We ran ωB97M-V//ωB97X-D3(BJ) on the gas-phase dissociation RhMeCl2⁺ → RhCl2⁺ + CH3 (remark: not checked against measurements; a ground state's spin is unsure) and found that its 0 K dissociation energy is 2.68 eV.
When the gas-phase dissociation SiClI2⁻ → SiI2 + Cl⁻ is calculated with ωB97M-V//ωB97X-D3(BJ) (remark: not checked against measurements), the 0 K dissociation energy is 2.56 eV.
When the gas-phase dissociation IrCp(CO)(py)⁺ → Ir(CO)(py) + Cp⁺ (py: pyridine) is calculated with ωB97M-V//ωB97X-D3(BJ) (remark: not checked against measurements), the 0 K dissociation energy is 5.56 eV.
When the gas-phase reaction SF4Br⁻ → SF4 + Br⁻ is calculated with ωB97M-V//ωB97X-D3(BJ) (remark: not checked against measurements), the 0 K dissociation energy is 0.79 eV.
When cleavage of free RuO3F⁺ into RuO2F and O with the charge retained on the O fragment is calculated with ωB97M-V//ωB97X-D3(BJ) (remark: not checked against measurements; unsure, as CCSD(T) disagrees; the double hybrid and the other functionals disagree), the 0 K dissociation energy is 6.03 eV.
When the gas-phase dissociation CH3CCl3⁺ (in loosely held pieces) → CCl3CH2⁺ (rearranged) + H (parent molecule: 1,1,1-trichloroethane) is calculated with ωB97M-V//ωB97X-D3(BJ) (remark: not checked against measurements), the 0 K dissociation energy is 1.36 eV.
When the gas-phase dissociation RhCp(C4H6)⁺ → RhCp⁺ + 1,3-C4H6 (ligand: butadiene) is calculated with ωB97M-V//ωB97X-D3(BJ) (remark: not checked against measurements), the 0 K dissociation energy is 2.84 eV.
When O loss from VOBr3⁺ to give VBr3⁺ in the gas phase is calculated with ωB97M-V//ωB97X-D3(BJ) (remark: not checked against measurements; unsure, as CCSD(T) disagrees), the 0 K dissociation energy is 3.73 eV.
We ran ωB97M-V//ωB97X-D3(BJ) on the dissociation of ZrOF⁻ into ZrO⁻ and F in the gas phase (remark: not checked against measurements) and found that its 0 K dissociation energy is 6.64 eV.
When cleavage of free PbCl3⁺ into PbCl2 and Cl with the charge retained on the Cl fragment is calculated with ωB97M-V//ωB97X-D3(BJ) (remark: not checked against measurements), the 0 K dissociation energy is 4.84 eV.
We ran ωB97M-V//ωB97X-D3(BJ) on the gas-phase dissociation Ru(dmbd)(CO)2⁺ → Ru(CO)2⁺ + dmbd (dmbd: 2,3-dimethylbutadiene) (remark: not checked against measurements) and found that its 0 K dissociation energy is 3.25 eV.
When the gas-phase reaction SeHI⁻ → SeH + I⁻ is calculated with ωB97M-V//ωB97X-D3(BJ) (remark: not checked against measurements), the 0 K dissociation energy is 0.60 eV.
We ran ωB97M-V//ωB97X-D3(BJ) on the splitting of W(CO)3(PH3)⁺ in vacuum into neutral W(CO)3 and the PH3 cation (remark: not checked against measurements; far from the other functionals) and found that its 0 K dissociation energy is 4.13 eV.
We ran ωB97M-V//ωB97X-D3(BJ) on the gas-phase dissociation PO(OMe)2⁻ → PO(OMe) + OCH3⁻ (remark: not checked against measurements) and found that its 0 K dissociation energy is 2.59 eV.
When the gas-phase dissociation AlH(NEtMe)⁺ → Al(NEtMe)⁺ + H is calculated with ωB97M-V//ωB97X-D3(BJ) (remark: not checked against measurements), the 0 K dissociation energy is 3.15 eV.
When Cl loss from GaHFCl⁺ to give GaHF⁺ in the gas phase is calculated with ωB97M-V//ωB97X-D3(BJ) (remark: not checked against measurements), the 0 K dissociation energy is 0.79 eV.